DFT (r2SCAN) predicts that ordered Mg₁.₅Zn₀.₅Ni (space group Fd3̄m) has a field gradient Vzz (Mg) of -1.33 ×10²¹ V/m², a field gradient's asymmetry (Mg) of 0.47, a quadrupole coupling size (Mg) of 6.40 MHz, a highest NQR line (Mg) of 1.85 MHz, a field gradient Vzz (Ni) of -1.19 ×10²¹ V/m² and a field gradient's asymmetry (Ni) of 0.00.

r2SCAN+rVV10 predicts that AuRuF₆ (space group C2/m) has a field gradient Vzz (Ru) of 8.03 ×10²¹ V/m², a field gradient's asymmetry (Ru) of 0.37, a quadrupole coupling size (Ru) of 89.3 MHz and a highest NQR line (Ru) of 26.1 MHz.

DFT (r2SCAN) gives MgCrPd₁₄ (space group P4/mmm) a field gradient Vzz (Mg) of -0.08 ×10²¹ V/m², a field gradient's asymmetry (Mg) of 0.00, a quadrupole coupling size (Mg) of 0.382 MHz, a highest NQR line (Mg) of 0.115 MHz, a field gradient Vzz (Cr) of 0.90 ×10²¹ V/m² and a field gradient's asymmetry (Cr) of 0.00.

DFT (r2SCAN) gives Sc₂Pd₂Si₃ (space group Cmcm) a field gradient Vzz (Pd) of -3.97 ×10²¹ V/m², a field gradient's asymmetry (Pd) of 0.06, a quadrupole coupling size (Pd) of 63.3 MHz and a highest NQR line (Pd) of 19.0 MHz.

DFT (r2SCAN) gives RuPt5 (space group P4/mmm) a field gradient Vzz (Ru) of -1.58 ×10²¹ V/m², a field gradient's asymmetry (Ru) of 0.00, a quadrupole coupling size (Ru) of 17.5 MHz and a highest NQR line (Ru) of 5.26 MHz.

DFT (r2SCAN) predicts that Ca3Pd2In3Ge (space group P-62m) has a field gradient Vzz (Ge) of 1.82 ×10²¹ V/m², a field gradient's asymmetry (Ge) of 0.00, a quadrupole coupling size (Ge) of 8.64 MHz and a highest NQR line (Ge) of 1.44 MHz.

r2SCAN+U predicts that Cs2K4Fe2O5 (space group C2/m) has a field gradient Vzz (Cs) of 9.93 ×10²¹ V/m², a field gradient's asymmetry (Cs) of 0.71, a quadrupole coupling size (Cs) of 0.824 MHz, a highest NQR line (Cs) of 0.167 MHz, a field gradient Vzz (Fe) of 6.69 ×10²¹ V/m² and a field gradient's asymmetry (Fe) of 0.97.

DFT (r2SCAN) gives GaMo₄Se₈ (space group F4̄3m) a field gradient Vzz (Ga) of 0.48 ×10²¹ V/m², a field gradient's asymmetry (Ga) of 0.39, a quadrupole coupling size (Ga) of 1.98 MHz, a highest NQR line (Ga) of 1.01 MHz, a field gradient Vzz (Mo) of -2.54 ×10²¹ V/m² and a field gradient's asymmetry (Mo) of 0.59.

DFT (r2SCAN) gives Y2Rh3Ir3B4 (space group P2/m) a field gradient Vzz (Y) of 8.42 ×10²¹ V/m² and a field gradient's asymmetry (Y) of 0.19.

DFT (r2SCAN) gives La₆N₃S₄Br (space group Pnma) a field gradient Vzz (Br) of -4.08 ×10²¹ V/m², a field gradient's asymmetry (Br) of 0.81, a quadrupole coupling size (Br) of 30.4 MHz and a highest NQR line (Br) of 16.8 MHz.

DFT (r2SCAN) predicts that BaPtAuZn₂ (space group I4mm) has a field gradient Vzz (Ba) of 3.03 ×10²¹ V/m², a field gradient's asymmetry (Ba) of 0.00, a quadrupole coupling size (Ba) of 17.3 MHz, a highest NQR line (Ba) of 8.65 MHz, a field gradient Vzz (Zn) of -4.24 ×10²¹ V/m² and a field gradient's asymmetry (Zn) of 0.05.

DFT (r2SCAN) gives LaCeRu₂Sn₂ (space group Cm) a field gradient Vzz (La) of 9.26 ×10²¹ V/m², a field gradient's asymmetry (La) of 0.31, a quadrupole coupling size (La) of 46.1 MHz and a highest NQR line (La) of 9.79 MHz.